Computed values

bare zinc-blende ZnS(110), etch step *Zn + *SH + HCl(g) → *Zn-Cl + H2S(g) (HCl turning SH into H2S; once the site has reacted with 1 HCl), 1.22 nm² cell | r²SCAN+rVV10 | bond length of the newly formed Zn–Cl bond in the product state 2.19 angstrom